First-principles data

r²SCAN predicts that an In atom (with a share of the trapped electrons; neighbours O at 2.14, 2.31, 2.38, 2.38 and 2.39 Å; nearest metal Ga at 2.66 Å; 1.99 Å from the defect) at an O vacancy (charge 0; the missing O was bonded to 1 In and 2 Ga; nearest metals Ga at 1.4 Å, In at 2.0 Å, Ga at 2.7 Å, Ga at 2.9 Å and Ga at 3.3 Å) in amorphous oxide of In and Ga in the atomic ratio 1:5 (remark: not checked against measurements; a learned potential made the glass; with the core hole its sign may differ) has an In 1s XPS binding energy shift (initial-state approximation) referenced to the mean of all In sites in the defect-free film of 0.21 eV and an initial-state In 1s core-level shift (CLS) from the same atom's binding energy in the pristine structure of 0.39 eV.

r²SCAN gives Zn on In's site next to interstitial H in bixbyite In2O3 [Ia-3] (on the In site with 6 O neighbours at a mean 2.19 Å, net spin 1 μB at charge +1 and 0 μB at charge 0, in a metastable form at charge +1) (remark: such values missed their lab check) a ħω_eff, charge state q = +1, along the +1/0 configuration coordinate of 31 meV, an E(q = 0, Req of q = +1) − E(q = 0, Req of q = 0) of 0.47 eV, a Huang–Rhys factor in charge state 0, starting from the geometry of charge state +1 of 9.8, a ħω_eff, charge state q = 0, along the +1/0 configuration coordinate of 38 meV and an emission linewidth at 0 K for electron capture by the +1 charge state of 0.39 eV.

B2GP-PLYP-D3(BJ)//ωB97X-D3(BJ) predicts that the gas-phase dissociation SbCl3(thf) → SbCl3 + THF (thf: tetrahydrofuran) (remark: not checked against measurements) has a bond dissociation energy at 0 K of 0.49 eV.

PBEsol on HSE06 geometries predicts that the Vac_{Al}–Y_{Al} complex in AlN (charge -2, spin 1/2, about Cs symmetry) has a net unpaired spin on all aluminum atoms combined of 0.02 electrons, a net unpaired spin on all nitrogen atoms combined of 0.97 electrons and a net unpaired spin on all yttrium atoms combined of 0.00 electrons.

HSE06 predicts that the Si_{B}–Al_{B} complex in h-BN [P6_3/mmc] (at the measured lattice, charge 0, spin 1/2, about C1 symmetry, nucleus: N with 3 B at 1.44 to 1.45 Å, 3.76 Å from the atom with the most spin) has a ¹⁴N Fermi contact hyperfine constant of 2.65 MHz, a ¹⁴N anisotropic hyperfine constant b (A∥ = a + 2b) of 0.52 MHz, an e²Qq/h (¹⁴N) of -0.09 MHz, a Voronoi spin population of the atom of 0.014 electrons, a Ns↑ − Ns↓ in the atom's PAW sphere of 0.001 electrons and a site-projected net spin of p character (PAW sphere) of 0.005 electrons.

r2SCAN+rVV10 predicts that monolayer SnGeSSe adopting the SnS structure, with Ge and S located above Sn and Se (in a form with the polar displacement along the diagonal, on its own relaxed lattice) (remark: not checked against measurements) has an E − E_polar of 92.48 meV per 4-atom cell.

rev-vdW-DF2//r2SCAN+rVV10 gives the reaction S-H* + AlMe3 → S-AlMe2* + CH4 (first ligand exchange) on Ge(100)-(2×1), SH + H on every dimer, non-alternating (all SH on the same side of the dimer row) (1.28 nm² cell) (remark: r2SCAN+rVV10 missed its lab check on barriers) an activation energy with respect to the adsorbed reactant of 0.53 eV, a ΔETS with reactants at infinite separation as reference of -0.19 eV, a reverse reaction barrier relative to the adsorbed product state of 1.92 eV and an overall energy barrier including desorption (largest rise from any state to a later one) of 0.53 eV.

rev-vdW-DF2 gives the band of the symmetric Ru-F stretch of F bonded to three Ru (2 modes per cell) at the reacting site before the step WF4* → WF3* + F* (earlier: WF6 dissociates at its bond to F, then the fragment gives F to the face) on adsorbate-free Ru(0001) (1.0 nm² cell) an avg. bond length (stretching bonds) of 2.261 Å.

RPBE ΔSCF on r2SCAN+rVV10 geometries gives a surface Pd atom (bonded to H and 9 Pd; level with the adsorbate-free surface's top heavy atom; one of 3 alike) beside reacted HBr (split into Br (on Pd) and H (on Pd)) on adsorbate-free Pd(111) (coverage 0.95 per nm²) (remark: other products may be lower) a Pd 3d5/2 core-level binding energy (CLBE, Fermi-level reference, aligned to one measured peak) of 335.04 eV and a ΔBE(Pd 3d5/2) vs. the substrate peak of -0.05 eV.

optB88-vdW//rev-vdW-DF2 predicts that *CO2 → *CO + *O on Rh(211) predosed with oxygen to 7.5 atoms nm⁻² (1.07 nm² cell) (remark: the same calculation in rev-vdW-DF2 missed its lab check on clean surfaces' barriers; the barrier may be too high, as the path starts above the reactants' lowest state; the layer rearranges into a higher form than its reference, and a lower one may exist; it binds differently on the clean surface) has a ΔΔE_TS (covered − clean, each vs. gas phase) of 0.92 eV.

transition-state theory with Eckart tunneling on PW6B95-D3(BJ)//ωB97X-D3(BJ) predicts that the gas-phase silylation ZrCl4 + Si2Cl6 → Zr(SiCl3)Cl3 + SiCl4 (remark: not checked against measurements) has a log₁₀ of the rate coefficient in cm³ molecule⁻¹ s⁻¹ at 100 °C in the high-pressure limit of -37.5, a log₁₀ of the rate coefficient in cm³ molecule⁻¹ s⁻¹ at 200 °C in the high-pressure limit of -32.8, a log₁₀ of the rate coefficient in cm³ molecule⁻¹ s⁻¹ at 300 °C in the high-pressure limit of -29.7 and a log₁₀ of the rate coefficient in cm³ molecule⁻¹ s⁻¹ at 400 °C in the high-pressure limit of -27.5.

r2SCAN+rVV10 predicts that the reaction O-Ga(NMe2)2* + H → O-Ga(NMe2)(NMeCH2)* + H2 (hydrogen abstraction by a radical; following O-H* + Ga(NMe2)3 → O-Ga(NMe2)2* + HNMe2; the grafted Ga is bonded to one O and one OH of the surface) on α-cristobalite SiO2(101) with 4.9 Q3 silanols (single Si-OH) per nm² (1.63 nm² cell) has a ZPE contribution to the surface reaction barrier Ea, referenced to the adsorbed reactant of -0.07 eV, a ZPE correction to the transition state energy, referenced to the separated reactants of -0.06 eV, a zero-point correction to E_ads before reaction of 0.01 eV and a zero-point vibrational energy (ZPVE) correction to the reaction energy between separated reactants and separated products of -0.08 eV.

HSE06 predicts that the Vac_{O}–Hf_{Al} complex in α-Al2O3 (charge 0, spin 1/2, about C1 symmetry, nucleus: O with 4 Al at 1.84 to 1.98 Å, 3.15 Å from the atom with the most spin) has an isotropic hyperfine interaction with the oxygen-17 nucleus of -23.6 MHz, an anisotropic ¹⁷O hyperfine coupling constant b (A∥ = a + 2b) of -3.40 MHz, a ¹⁷O NQCC of 2.13 MHz, a quadrupolar asymmetry parameter ηQ of 0.61, a Voronoi spin population of the atom of 0.029 electrons and a Ns↑ − Ns↓ in the atom's PAW sphere of 0.003 electrons.

r2SCAN-D4//ωB97X-D3(BJ) predicts that the gas-phase adduct of In(NH2)2F with NH3 preceding protonolysis to In(NH2)3 and HF (singlet) (remark: not checked against measurements) has a relative enthalpy ΔH at 298 K (isolated reactants taken as zero) of -90.9 kJ mol⁻¹.

optB86b-vdW on r2SCAN geometries predicts that Mo diffusion via vacancies in RhSi [Pnma] (on Rh's site, paired with a vacancy of Rh, axes b < a < c, rich limits set by the pure elements or spontaneous vacancies, ignoring other compounds) (remark: the same calculation in r2SCAN missed its lab check; an upper bound; diffusion in real samples may be far faster) has an activation energy for diffusion including vacancy formation in the rhodium-rich limit of 5.14 eV and an activation energy for diffusion including vacancy formation in the silicon-rich limit of 3.57 eV.

LAK on r2SCAN geometries predicts that an O atom (bonded to 1 In and 2 Ga at 1.82 to 2.15 Å) in amorphous In-Ga-Zn oxide (In:Ga:Zn = 1:3:2) (defect-free, quenched sample 8) (remark: such values missed their lab check; a learned potential made the glass) has an electric quadrupole coupling constant C_Q of the O-17 nucleus of 4.75 MHz.

PBEsol on r2SCAN geometries predicts that Ag in solid solution in Ni3Si [Pm-3m] (rich limits set by the pure elements or spontaneous vacancies, ignoring other compounds) (remark: the same calculation in r2SCAN missed its lab check; this route is in doubt) has an activation energy for Ni-vacancy-mediated diffusion at equilibrium under Ni-rich conditions, referenced to the most stable site of 2.93 eV and an activation energy for Ni-vacancy-mediated diffusion at equilibrium under Si-rich conditions, referenced to the most stable site of 1.92 eV.

ωB97M-V//ωB97X-D3(BJ) gives the vapor-phase conversion of TaH3(CH3O)2 and AlH3 into TaH4(CH3O) and AlH2(CH3O) by exchange of ligands (remark: not checked against measurements) a ΔrH(298 K) of 70.9 kJ mol⁻¹, a reaction Gibbs energy ΔrG at 100 °C and 1 bar of 61.9 kJ mol⁻¹, a reaction Gibbs energy ΔrG at 200 °C and 1 bar of 58.4 kJ mol⁻¹, a reaction Gibbs energy ΔrG at 300 °C and 1 bar of 54.7 kJ mol⁻¹ and a reaction Gibbs energy ΔrG at 400 °C and 1 bar of 50.9 kJ mol⁻¹.

r2SCAN+rVV10 predicts that the reaction Zn(C2H5)2(g) + H* → ZnC2H5* + C2H6(g) (exchange with a surface group; the molecule's C atom bonds to the surface group's H atom, and the rest of the molecule stays on the surface) at a surface P atom on (2 × 2) reconstruction of H-covered GaP(001) (one H on each dimer, 1.18 nm² cell) has a zero-point vibrational energy (ZPVE) correction to the barrier from the adsorbed state of -0.08 eV, a ZPE correction to the TS energy (relative to separated reactants) of -0.08 eV, a zero-point correction to the adsorption energy of the unreacted molecule of 0.00 eV and a change in zero-point energy from isolated reactants to isolated products of 0.07 eV.

r2SCAN on r2SCAN+rVV10 geometries gives a Ta atom (in C10H29N5Ta; bonded to 5 N, and to N of the surface) of reacted Ta(NMe2)5 (split into C8H23N4Ta (on N and Si), H (on N) and C2H6N (on Si)) on beta-Si3N4 (0001) (clean surface) (coverage 0.67 per nm²) (remark: the surface is metastable, as it has a lower form; other products may be lower) a ground-state q_Bader(Ta) of 2.52 e, a net Bader charge of the core-ionized tantalum atom, core-hole charge included of 2.18 e and an extra electrons in the adsorbate's Bader volumes with the core hole relative to the ground state (overestimate of charge transfer) of 0.35.

ωB97M(2) with measured sublimation enthalpies and rev-vdW-DF2's formation energy of the solid gives the reaction Ni(CH2CHCH2)Cp(g) + 3 SiH3N(CH3)2(g) → NiSi2(s) + CpH(g) + SiH3CH2CHCH2(g) + 3 HN(CH3)2(g) + H2(g) (remark: the same calculation in ωB97M-V missed its lab check) a ΔH_rxn(298 K) of 0.20 eV.

r²SCAN predicts that the F_{i}–P_{N} complex in GaN (net spin 0 μB at charge +3 and 1 μB at charge +2, in a metastable form at charge +2) (remark: it has rearranged away from the named sites; one charge is never the lowest (negative U); from an extrapolated curve; such barriers missed their lab check, and real ones can be far lower) has an Eb,n (classical, CC diagram, q = +3 before capture) of 0.03 eV, a Marcus-theory energy barrier to electron capture, initial charge +3 of 0.04 eV and a Marcus barrier for hole capture in charge state +2 of 0.14 eV.

RPBE//rev-vdW-DF2 gives the reaction Al(N(CH3)2)2Cl* → Al(N(CH3)2)2* + Cl* on Al/Cu-terminated η2-CuAl(001) (axes b < c < a) (remark: this method puts whole depositions too far uphill) a surface reaction energy ΔE, each adsorbate in its own cell of 0.10 eV.

HSE06 predicts that the Li_{i}–Lu_{Hf} complex in monoclinic HfO2 [P2_1/c] (charge +1, spin 1/2, about C1 symmetry, nucleus: O with 2 Hf at 2.14 to 2.16 Å and 1 Lu at 2.31 Å, with the most spin) has an isotropic hyperfine interaction with the oxygen-17 nucleus of -44.3 MHz, an anisotropic ¹⁷O hyperfine coupling constant b (A∥ = a + 2b) of -118 MHz, a ¹⁷O NQCC of -14.1 MHz, a quadrupolar asymmetry parameter ηQ of 0.28, a Voronoi spin population of the atom of 0.786 electrons and a Ns↑ − Ns↓ in the atom's PAW sphere of 0.011 electrons.